Simulation summary

crystal	space group	system	functional	remark	result
hexagonal Co	P63/mmc	brittle cleavage along a (0001) sheet of Cr solutes occupying Co lattice sites, Cr coverage 4.78 atoms nm⁻² or 1 per 4 primitive 1×1 cells, no net cell charge, cleavage through a 1.98 Å interlayer gap	DFT-PBEsol	this method missed its lab check	change in relaxed ideal work of fracture per Cr atom (energy at the new surface minus that in the bulk, negative if embrittling) 0.24 eV; relative shift of the relaxed separation work from the pure-crystal value 3.6 %
tetragonal MoSi2	I4/mmm	brittle cleavage along a (001) sheet of Cr solutes occupying Mo lattice sites, C11b structure, 2.44 Cr per nm² or 1 per 4 primitive cells of the plane, charge-neutral cell, cleaved between atomic planes 1.33 Å apart, Si-terminated on both sides	PBEsol on rescaled r2SCAN geometries	not checked against measurements	change in relaxed ideal work of fracture per Cr atom (energy at the new surface minus that in the bulk, negative if embrittling) -0.14 eV; relative shift of the relaxed separation work from the pure-crystal value -1.0 %; energy per unit cross-sectional area to cleave into two relaxed surfaces 5.22 J m⁻²